Simulation summary

AlSAt (Pca21); r2SCAN+rVV10; average Bader charge of Al 2.27 e; average Bader charge of S -1.61 e; average Bader charge of At -0.66 e
Ir4Mg3Si (I4/mmm); DFT (r2SCAN); Bader volume averaged over Mg sites 4.6 Å³; Bader volume averaged over Ir sites 22.1 Å³; Bader volume averaged over Si sites 9.7 Å³
Zr3Co3Ga (Cmcm); DFT (r2SCAN); 4p orbital population per Ga atom (occupied states) 2.5; DOS-weighted average of E − E_F over occupied Ga 4p states -3.19 eV
B5Ba2HO10 (P21/c); r2SCAN shifted to the HSE06 gap; zero-frequency electronic refractive index 1.64; optical permittivity ε_opt 2.68; RI at 589 nm 1.65; long-wavelength birefringence 0.043; birefringence Δn at 589 nm 0.045; Abbe value 75
BaPtSn2Zn (P4/nmm); DFT (r2SCAN); DOS at the Fermi level 0.37 per eV per atom
AgAuLaSi2 (I-4m2); DFT (r2SCAN); shear modulus μ 59.4 GPa; tensile modulus 151 GPa; Poisson's ratio 0.27; density ρ 8.47 g/cm3; bulk modulus −V(∂P/∂V) 108 GPa; A^U 0.28
Ba2Mg4Ge3Si (P-4m2); DFT (r2SCAN); lightness in the CIE L*a*b* color space 69; CIE a* -3; CIE 1976 b* coordinate -11; CIELAB chroma 11
NbSnTa (I4mm); DFT (r2SCAN); mean interband ε″ (800–2500 nm) 29
BeKP (C2/m); hybrid DFT (HSE06); calculated min. direct gap 2.82 eV; calculated electronic band gap E_g with SOC included 2.76 eV
YMg7Zn5 (Imm2); DFT (r2SCAN); ε_1 at 633 nm -23; imaginary dielectric function ε_2(633 nm) 31
C4H12AuN (P4/nmm); r2SCAN+rVV10; 2p orbital population per C atom (occupied states) 3.1; carbon 2p band centre (filled states only, valence band top at zero) -6.42 eV
BaIn2Pt2 (C2/c); DFT (r2SCAN); lightness in the CIE L*a*b* color space 77; CIE a* 3; CIE 1976 b* coordinate 13; CIELAB chroma 13
CeCl8RbSn2 (C2/m); r2SCAN+U; tin 5s band centre (filled states only, valence band top at zero) -4.87 eV; 5p orbital population per Sn atom (occupied states) 1.3; 3p orbital population per Cl atom (occupied states) 5.5; chlorine 3p band centre (filled states only, valence band top at zero) -2.76 eV
LiOsSnTa (F-43m); r2SCAN shifted to the HSE06 gap with spin–orbit coupling; zero-frequency electronic refractive index 4.25; optical permittivity ε_opt 18.1; RI at 589 nm 5.71; direct absorption onset at α = 1 μm⁻¹ 1.88 eV; calculated blueshift of the absorption onset from the bandgap 0.74 eV; direct absorption onset at α = 10 μm⁻¹ 1.90 eV
Ti9Cr4Fe (P63/mmc); DFT (r2SCAN); saturation magnetisation μ_0M_s 0.16 T; spin polarization at the Fermi level -38 %
Cl4I3Nb3S (P3m1); r2SCAN+rVV10; valence-band separation E_v1 − E_v2 0.00 eV